According to scalar-relativistic r2SCAN, an isolated pair of neutral Si and Zr atoms (lowest electronic state found, spin-unrestricted) has a mean-square total spin ⟨S²⟩ at a distance of 1.8 Å of 2.01, a mean-square total spin ⟨S²⟩ at a distance of 2 Å of 2.02 and a mean-square total spin ⟨S²⟩ at a distance of 2.2 Å of 0.73.